Calculated properties

amorphous oxide of In and Ga in the atomic ratio 1:2, O atom (bonded to 1 In and 2 Ga; 3.78 Å from the defect) at an O vacancy (charge +2; the missing O was bonded to 1 In and 2 Ga; nearest metals Ga at 1.8 Å, Ga at 2.2 Å, In at 2.7 Å, Ga at 3.5 Å and Ga at 3.5 Å) by DFT (r2SCAN) (remark: not checked against measurements; a learned potential made the glass; includes a lasting rearrangement of the glass; without the cell's charged background, about 0.2 eV higher per unit of positive charge; with the core hole its sign may differ) -> O 1s binding energy shift in the initial-state approximation, relative to the O mean in the pristine film -0.73 eV, initial-state O 1s core-level binding energy shift relative to the same atom in the defect-free structure 0.16 eV
gaseous TeO3, name: tellurium trioxide by ωB97M-V//ωB97X-D3(BJ) -> adiabatic electron affinity (AEA) 3.93 eV
the 180° domain wall on (10-10) in wurtzite Al0.574Mg0.213Zr0.213N, the zigzag inversion boundary IDB*, one random arrangement of 216 sites by r²SCAN+rVV10 -> single-domain lattice constant a 3.290 Å, monodomain lattice parameter c 5.029 Å
Si(001)-(2×1)-H surface, reaction SnH4(g) + H* → SnH3* + H2(g) (exchange with a surface group; the two bonds swap partners) at a surface Ge atom next to Ge, surface cell area 2.36 nm² by transition-state theory on ωB97M-V//r²SCAN+rVV10 (remark: not checked against measurements) -> log₁₀ of the rate of crossing the barrier from the gas, per free site, in s⁻¹, at p = 1 Torr and T = 400 °C -11.7, log₁₀ of the rate of crossing the barrier from the gas, per free site, in s⁻¹, at p = 1 Torr and T = 600 °C -8.2, log₁₀ of the rate of crossing the barrier from the gas, per free site, in s⁻¹, at p = 1 Torr and T = 800 °C -6.0, log₁₀ of the rate of crossing the barrier from the gas, per free site, in s⁻¹, at p = 1 Torr and T = 1000 °C -4.5, lg(k/s⁻¹), adsorbed state → TS, at 400 °C -4.1, lg(k/s⁻¹), adsorbed state → TS, at 600 °C -0.4
the gas-phase reaction SiH(NMe2)3 + HF → SiF(NMe2)3 + H2 by ωB97M(2)//PBE0-D3(BJ) -> ΔrH(298 K) -151.6 kJ/mol
the aqueous cleavage of the Si-N bond of Si(NH2)3-NHSi(OH)3 (a cluster model of silicon nitride) by H3PO4, 3 further explicit waters, etchant at 1 mol/L, associative path by PBE0-D3(BJ)/SMD//B3LYP-D4 (remark: this method missed its lab check; probably overstates the barrier, as another protonated group would leave first; ωB97M-V's Si-N barriers are far below those from measured etch rates) -> Gibbs free energy barrier at 25 °C (largest rise from the reactants or any preceding minimum) 45.9 kJ/mol, log10 k (Eyring, per bond, k in s⁻¹, 25 °C, 1 M etchant) 4.7
(La + Mo)-doped rutile TiO2 (8-f.u. cell, Ti sites substituted with 2 La and 1 Mo), minimum-energy configuration among those examined, symmetry P1, at zero applied stress by HSE06 on r²SCAN+rVV10 geometries (remark: not checked against measurements; the rutile cell is partly reconstructed) -> calculated band-gap energy 3.75 eV
O2* ⟶ 2 O* on Al3Ta(110) with Al termination by harmonic transition-state theory on rev-vdW-DF2 (remark: this method missed its lab check on barriers; it probably has a faster way to split; no saddle, as the path falls straight to the products; a reactant or product has no intact minimum) -> 300 °C reverse rate constant per site at unit coverages, log10(k/s⁻¹) -31.0
gas-phase dissociation SbH2(NEtMe)⁺ → SbH(NEtMe) + H⁺ by ωB97M-V//ωB97X-D3(BJ) (remark: not checked against measurements; the ion is at best metastable) -> fragmentation energy at 0 K 8.60 eV
the gas-phase dissociation MgH(OH) → MgH + OH by ωB97M-V//ωB97X-D3(BJ) (remark: not checked against measurements) -> bond dissociation energy at 0 K 4.77 eV
bare (0001) face of ruthenium, reaction Ru(EtCp)2 → C14H17Ru* + H* (by C-H scission; Ru(EtCp)2 = bis(ethylcyclopentadienyl)ruthenium) at a full inhibitor layer of 3-hexyne (bound by hexyne → C6H9* + ½ H2; 3.2 per nm²), less one molecule per cell,, 1.57 nm² surface unit cell, gas-phase pressure of 10 Pa by transition-state theory on rev-vdW-DF2//r²SCAN+rVV10 (remark: not checked against measurements; assumes that the H is carried off; with estimated vibrations) -> log10(r_net / s⁻¹) per site at 150 °C, competing reactions neglected -3.0, log10(r_net / s⁻¹) per site at 250 °C, competing reactions neglected -2.8, log10(r_net / s⁻¹) per site at 350 °C, competing reactions neglected -2.5
single Ag atom on suspended single-layer 1T-ZrS2 with one V_S in the top face by r²SCAN+rVV10 (remark: this method missed its lab check) -> binding energy at the most stable site, relative to the free atom (positive = bound) 2.92 eV, saddle-point energy for passing through, measured from the free-atom limit -0.04 eV, most favourable site energy per Ag atom relative to bulk Ag 0.25 eV, ΔE_TS for passing through the sheet (ref. bulk Ag) 3.12 eV, most favorable site energy, adatom on the perfect sheet as reference -1.19 eV, transition-state energy for passing through the sheet, relative to an adatom on the pristine sheet 1.68 eV
amorphous oxide of Ga and Zn in the atomic ratio 1:5, Zn atom (bonded to 4 O; 2.41 Å from the defect) at interstitial H (charge -1; as a hydroxyl; nearest metals Zn at 2.4 Å, Zn at 2.4 Å, Zn at 2.4 Å, Ga at 2.9 Å and Zn at 2.9 Å) by HSE06 on r²SCAN geometries (remark: such values missed their lab check; a learned potential made the glass; metals trap two of the electrons, and in HSE06 such forms are almost never as stable as charge +1; the sign means little, as η is near 1) -> ⁶⁷Zn NMR quadrupolar coupling parameter C_Q -25.6 MHz
the gas-phase dissociative ionization e⁻ + Ni(dmap)2 → Ni(dmap)⁺ + dmap + 2 e⁻, dmap: 1-dimethylamino-2-propoxo by B2GP-PLYP-D3(BJ)//ωB97X-D3(BJ) (remark: not checked against measurements) -> thermodynamic threshold energy at 0 K 11.19 eV
gas-phase dissociation Si(NHtBu)⁻ → Si⁻ + NHtBu by ωB97M-V//ωB97X-D3(BJ) (remark: not checked against measurements; a ground state's spin is unsure; the ion is at best metastable) -> fragmentation energy at 0 K 2.91 eV
Ti-doped polar orthorhombic ZrO2 (Pca2₁) with Ti on 6.25% of cation sites, (111) film, +3% biaxial strain, Zr30Ti2O64 SQS cell, homogeneous polarization switching via the tetragonal phase by HSE06 on r²SCAN+rVV10 geometries (remark: the polar phase is strongly distorted) -> calculated band-gap energy (at the transition state) 4.71 eV
bare NiSi(010), in the setting Pnma, whose b is the shortest axis, reacted MoF6 (split into F4Mo (on Ni and Si) and 2 × F (on Si)), coverage 0.89 per nm² by r²SCAN on r²SCAN+rVV10 geometries (remark: the thin slab distorts; the surface is metastable, as it has a lower form; other products may be lower) -> Φ_(surface+adsorbate) 5.66 eV
SiO2 on (001) silicon (model 2), O atom (bonded to 2 Si at 1.63 to 1.65 Å with an angle of 157°; 4.6 Å from the defect's centre; 0.5 Å into the amorphous SiO2 from the interface) at a regular Si-Si bond with added 2 F (charge 0; 1.1 Å into the Si from the interface) in a stack by PBEsol ΔSCF on HSE06 geometries (remark: atoms' shifts narrowly missed their lab check; one small model of the interface) -> core-level shift (CLS) of O 1s from its mean binding energy inside the pristine (defect-free) amorphous SiO2 -0.91 eV, initial-state (IS) core-level shift ΔE_IS of O 1s, with the mean binding energy inside the defect-free amorphous SiO2 taken as zero 0.08 eV, total minus initial-state O 1s BE shift, both measured from the mean line inside the amorphous SiO2 with the defect absent -0.99 eV
low quartz (SiO2), complex formed by an interstitial H atom and an interstitial H atom (H_i–H_i), total spin moment of 1 μB in the -1 charge state and 0 μB in the -2 charge state by hybrid DFT (HSE06) (remark: one charge is never the lowest (negative U); the pair isn't bound at some charges; one vibration describes it poorly; such barriers missed their lab check, and real ones can be far lower) -> classical barrier for electron capture at charge state -1 (configuration-coordinate diagram) 0.05 eV, Marcus activation energy for electron capture by the defect in charge state -1 0.02 eV, Marcus barrier for valence-band hole capture by the -2 charge state 1.05 eV
CH3Br* on Si-terminated TiSi(210) (cell axes b < c < a) by r²SCAN+rVV10//rev-vdW-DF2 (remark: the same calculation in rev-vdW-DF2 missed its lab check) -> adsorption energy ΔE_ads (exothermic negative) -0.84 eV, energy of formation from CH4(g), HBr(g) and H2(g) 0.01 eV
the reaction CCHCH2CCCHCHC* → CHCHCCCH2CHC* + C* on Ir(111) by harmonic transition-state theory on r²SCAN+rVV10//rev-vdW-DF2 (remark: the same calculation in rev-vdW-DF2 missed its lab check on barriers) -> log10 of the rate constant of the forward reaction in s⁻¹ at 200 °C -5.3, log10 of the rate constant of the forward reaction in s⁻¹ at 300 °C -2.1, log10 of the rate constant of the forward reaction in s⁻¹ at 400 °C 0.1, 300 °C reverse rate constant per site at unit coverages, log10(k/s⁻¹) -1.4
amorphous Al2O3 on amorphous SiO2, Al atom (bonded to 4 O at 1.75 to 1.80 Å; 2.4 Å from the defect's centre; 4.2 Å into the amorphous Al2O3 from the interface) at an O vacancy (charge +2; 4.4 Å into the amorphous Al2O3 from the interface) in a stack by hybrid DFT (HSE06) (remark: one small model of the interface; includes a wider rearrangement of the stack) -> IAO-derived net atomic charge q(Al) in the ground state 1.33 e
one Mg interstitial in organosilicate glass (SiCOH) with one CH3 per Si, q = +2, midgap Fermi level, mean over the most stable site in each supercell by DD-PBE0 on r²SCAN geometries (remark: not checked against measurements; the glass is a bond-switching model) -> E_sol vs. isolated Mg atom -1.56 eV
the aqueous cleavage of the Si-O bond of Si(OH)3-OSiH3 (a cluster model of SiO2) by water (helped by acetic acid), 3 further explicit waters, etchant at 1 mol/L, associative path by r²SCAN-D4/SMD//B3LYP-D4 (remark: this method missed its lab check) -> ΔG(isolated reactants → Si–O cleavage TS4) at 25 °C 71.4 kJ/mol, relative free energy of the product complex (PC) at 25 °C, with the sum of the isolated reactants set to zero 20.5 kJ/mol
GaN, interstitial F atom (F_i), charge -1, C3v symmetry, local vibrational mode: the highest of 4 found about its light atoms, mostly of atoms other than the defect's F by RPBE at r²SCAN's lattice (remark: further local modes may be missing) -> harmonic frequency ω 802 cm-1
gas-phase dipolar dissociation SiCl3(OCH2CF3) + e⁻ → SiCl3⁻ + OCH2CF3⁺ (rearranged) + e⁻ by PBE0-D3(BJ)//ωB97X-D3(BJ) (remark: not checked against measurements) -> thermodynamic threshold energy at 0 K 9.87 eV
non-crystalline InGaZnO4 with 6.9 surface OH per nm², reaction O-H* + O-MoO2Cl* → (O)2MoO2* + HCl (later ligand exchange; following O-H* + MoO2Cl2 → O-MoO2Cl* + HCl; the grafted Mo is bonded to one O and one OH of the surface), surface cell area 1.16 nm² by r²SCAN+rVV10 (remark: not checked against measurements; one patch of a glass that a learned potential made) -> reaction energy with products at infinite separation 1.03 eV, reaction energy ΔE before by-product desorption, products adsorbed 0.54 eV, desorption energy E_des (gaseous product) 0.49 eV
gas-phase dissociative electron attachment e⁻ + GeEt → Ge⁻ + C2H5 by CCSD(T)//ωB97X-D3(BJ) (remark: not checked against measurements) -> thermodynamic threshold energy at 0 K 1.14 eV
amorphous oxide of Ga and Zn in the atomic ratio 1:1, Zn atom (bonded to 4 O; 2.88 Å from the defect) at an O vacancy (charge 0; the missing O was bonded to 2 Ga and 2 Zn; nearest metals Ga at 1.4 Å, Ga at 1.6 Å, Zn at 2.3 Å, Zn at 2.8 Å and Zn at 2.9 Å) by LAK on r²SCAN geometries (remark: such values missed their lab check; a learned potential made the glass) -> ⁶⁷Zn NMR quadrupolar coupling parameter C_Q 29.3 MHz
CH3OH adsorbed on N/Ti-terminated TiN(100) by optB88-vdW//rev-vdW-DF2 (remark: the same calculation in rev-vdW-DF2 missed its lab check) -> adsorption energy ΔE_ads (exothermic negative) -0.79 eV, energy of formation from CH4(g), H2O(g) and H2(g) 0.36 eV
Si, complex formed by a lattice vacancy and an interstitial Li atom (v_Si–Li_i), total spin moment of 3 μB in the 0 charge state and 2 μB in the -1 charge state by DFT (r2SCAN) (remark: the spin is unsure) -> ΔQ (0/-1) 1.63 amu^½ Å, maximum ionic displacement between the 0 and -1 charge states 0.16 Å
Heusler LiPd2Ge (Fm-3m), r2SCAN-relaxed structure by hybrid DFT (HSE06) (remark: the lattice has imaginary phonons at 295 K in one or more functionals) -> average Fermi velocity 10.0 ×10⁵ m/s